Computed values

r2SCAN+rVV10 run on initially bare rutile SnO2(110), after replacing 3.1 O per nm² by 2 Cl each, 1.29 nm² cell (remark: from a provisional projection; sensitive to the slab's thickness) finished: mean Cl-Sn ICOHP for added Cl bonded to 2 Sn = -3.79 eV, average covalent bond order ICOBI between Cl and Sn for newly added Cl bonded to 2 Sn = 0.48